DFT results

Crystal, Symmetry, Case, Method, Remark, Surface energy σ [J/m2]
Fr2ThI6 (10-10) surface, "P-3m1, no. 164", 14.5 Å thick film, HSE06 hybrid DFT, -, 0.05
Zr3Fe2Au (101) surface, "P4/mmm, no. 123", 11.8 Å thick film, DFT (PBEsol), -, 2.13
Ta6RhPt5 (001) surface, "Immm, no. 71", 5.9 Å thick film, r2SCAN+SOC, doubtful: it includes the strain energy of another functional's geometry, 2.69
BaIn2Te4 (100) surface, "P4/nbm, no. 125", 12.7 Å thick film, MS-PBEl, doubtful: it includes the strain energy of another functional's geometry, 0.13
Hf4NbZn5 (101) surface, "P4/mmm, no. 123", 13.0 Å thick film, MACE-MPA-0 (machine-learned potential), -, 1.77
SrSnS2 (010) surface, "P2_1/m, no. 11", 8.3 Å thick film, DFT (PBEsol), -, 0.50
nickel disulfide (100) surface, "Pnnm, no. 58", 18.1 Å thick film, r2SCAN meta-GGA, -, 0.63
Pt5NiCu6 (001) surface, "Immm, no. 71", 17.1 Å thick film, EAM (force field), -, 2.53
VTa2NbC4 (11-20) surface, "R-3m, no. 166", 6.2 Å thick film, DFT (PBEsol), -, 3.51
Mg3Pd4Al2, P-3m1, "(10-10) surface, 11.3 Å film", DFT (PBEsol), -, 1.50
RbAlPH, P63mc, "(11-20) surface, 7.9 Å film", WC, doubtful: it includes the strain energy of another functional's geometry, 0.57
IrRh3, Pm-3m, "(111) surface, 4.4 Å film", r2SCAN+SOC, -, 2.28